formula & space group & system & theory & remark & dNN(Nb–O) at q = +3 [Å] & displacement of Nb from the lattice site in charge state +3 [Å] & dNN(Nb–O) at q = +2 [Å] & displacement of Nb from the lattice site in charge state +2 [Å] & dNN(Nb–O) at q = +1 [Å] & displacement of Nb from the lattice site in charge state +1 [Å] \\
\hline
Cu2O & Pn-3m & Nb on Cu's site & DD-RSH-CAM & this charge state isn't settled & 1.93 & 0.07 & 1.96 & 0.00 & 1.95 & 0.01 \\